First-principles data

Calculations on Ta3Fe3BP2 (P-62m) with r²SCAN yield a formation energy from the elements of -0.59 eV atom⁻¹. Calculations on CsNF6 (R-3m) with r²SCAN yield a formation energy from the elements of -0.82 eV atom⁻¹. Calculations on K2NiPt2S4 (Fmmm) with r²SCAN+rVV10 yield a formation energy from the elements of -0.83 eV atom⁻¹. With rev-vdW-DF2, we obtain for LiBiO2 (P4mm) a formation energy from the elements of -1.53 eV atom⁻¹. Calculations on K3Ni2O5 (P-1) with r²SCAN+U yield a formation energy from the elements of -1.19 eV atom⁻¹. With PBE, we obtain for Ca2Sc3Ge2Si2 (P21/c) a formation energy from the elements of -0.73 eV atom⁻¹. Calculations on MgRh2Se4 (Fd-3m) with r²SCAN yield a formation energy from the elements of -0.75 eV atom⁻¹. With r²SCAN, we obtain for Ac2VTcO6 (R-3) a formation energy from the elements of -2.95 eV atom⁻¹. With r²SCAN+D4, we obtain for P2IBrCl6 (Cm) a formation energy from the elements of -0.63 eV atom⁻¹. With r²SCAN, we obtain for LiGeN2 (Pna21) a formation energy from the elements of -0.08 eV atom⁻¹. With optB86b-vdW, we obtain for Tm(OH)3 (Cc) a formation energy from the elements of -2.03 eV atom⁻¹. With r²SCAN, we obtain for KAuSb (C2/m) (no spin) a formation energy from the elements of -0.48 eV atom⁻¹. Calculations on Cs2RuH5 (C2/m) with r²SCAN yield a formation energy from the elements of -0.21 eV atom⁻¹. With PBE, we obtain for BaAuSn (P-62m) a formation energy from the elements of -0.68 eV atom⁻¹. Calculations on KCu3Cd(CN)6 (P312) with r²SCAN yield a formation energy from the elements of 0.16 eV atom⁻¹. Calculations on Li2Al2SeS3 (Pc) with r²SCAN+rVV10 yield a formation energy from the elements of -1.41 eV atom⁻¹. Calculations on NiGaF6 (P-1) with r²SCAN+U yield a formation energy from the elements of -2.35 eV atom⁻¹. With r²SCAN, we obtain for MnNi4P (Cmcm) a formation energy from the elements of -0.33 eV atom⁻¹. Calculations on NbFeSb (P63mc) with r²SCAN yield a formation energy from the elements of -0.04 eV atom⁻¹. Calculations on Ba3Bi2Si3O12 (P21/m) with HSEsol yield a formation energy from the elements of -2.65 eV atom⁻¹. With r²SCAN, we obtain for Lu3Pt5Al6 (Immm) a formation energy from the elements of -1.19 eV atom⁻¹. With r²SCAN+U, we obtain for Rb2NaMoF6 (Fm-3m) a formation energy from the elements of -3.03 eV atom⁻¹. Calculations on Rh2Cu5 (R-3m) with r²SCAN yield a formation energy from the elements of 0.04 eV atom⁻¹. With r²SCAN+rVV10, we obtain for CaMn2As2 (I4/mmm) a formation energy from the elements of -0.83 eV atom⁻¹.